DFT results

When FeAl2S4 [I-42m] is calculated with DFT-r2SCAN, the valence-band hole effective mass within the ab plane is 19 m₀ and the m<sub>h</sub>* along c is 9.3 m₀. When VNiBr<sub>6</sub> [P-31m, no. 162] is calculated with r2SCAN+U+rVV10, the valence-band hole effective mass within the ab plane is 1.6 m₀ and the m<sub>h</sub>* along c is 2.0 m₀. We ran r2SCAN+rVV10 on Ag<sub>4</sub>BrCl<sub>2</sub>F [Pmn2<sub>1</sub>, no. 31] and found that its m<sub>h</sub>* along c is 0.45 m₀, its m*<sub>h</sub>,b is 2.3 m₀ and its hole effective mass along a is 6.9 m₀. When AuInGeS3 [Cmcm] is calculated with DFT-r2SCAN, the m*<sub>h</sub>,b is 0.27 m₀, the hole effective mass along a is 0.87 m₀ and the m<sub>h</sub>* along c is 1.1 m₀. When C7H5Cl2FN2O3 [P-1] is calculated with r2SCAN+rVV10, the effective mass of holes at 10° to the a-axis is 4.3 m₀, the hole effective mass at 18° from [01−1] is 16 m₀ and the hole effective mass at 14° from [011] is 41 m₀. We ran r2SCAN+U on FeP4O12 [P21] and found that its m*<sub>h</sub>,b is 7.4 m₀, its hole effective mass at 24° from [101] is 17 m₀ and its hole effective mass at 6° from [10−1] is 47 m₀. We ran r2SCAN+U on CoBiNaF<sub>6</sub> [P-31c, no. 163] and found that its valence-band hole effective mass within the ab plane is 26 m₀ and its m<sub>h</sub>* along c is 17 m₀. When Y<sub>2</sub>CaS<sub>4</sub> [Cmcm, no. 63] is calculated with DFT-r2SCAN, the m<sub>h</sub>* along c is 0.40 m₀, the m*<sub>h</sub>,b is 1.9 m₀ and the hole effective mass along a is 4.0 m₀. We ran r2SCAN+U on NiMgGeO<sub>4</sub> [Imma, no. 74] and found that its hole effective mass along a is 0.86 m₀ and its m*<sub>h</sub>,b is 4.0 m₀. We ran r2SCAN+rVV10 on InLiNa<sub>2</sub>Br<sub>4</sub> [Cmcm, no. 63] and found that its hole effective mass along a is 2.1 m₀, its m*<sub>h</sub>,b is 3.9 m₀ and its m<sub>h</sub>* along c is 4.9 m₀. When NaZnPO4 [I-4] is calculated with DFT-r2SCAN, the valence-band hole effective mass within the ab plane is 5.7 m₀ and the m<sub>h</sub>* along c is 9.9 m₀. We ran r2SCAN+U on SnNiSbO<sub>6</sub> [C2/c, no. 15] and found that its effective mass of holes at 13° to the ab-plane normal is 1.7 m₀, its effective mass of holes at 13° to the a-axis is 5.0 m₀ and its m*<sub>h</sub>,b is 15 m₀.